Ti2Cl3I3 (P-62m), Br substituting for I, 1 in 9 by r²SCAN+D3(BJ) -> calculated widest gap near the Fermi level 0.575 eV, calculated gap between filled and empty levels 0.575 eV
Au3 Nb1 Zr4 (P4/mmm) by r²SCAN+D3(BJ)+SOC -> density of states within about 0.4 eV of the Fermi level 1.040 states/eV per atom
Po1 Se3 (Im-3m) by r2SCAN meta-GGA -> lattice constant a 5.917 Å
C1 Sc5 (11-20) surface (R-3m), 8.1 Å thick layer by HSE06 hybrid DFT (remark: doubtful: it includes the strain energy of another functional's geometry) -> surface energy 1.55 J/m2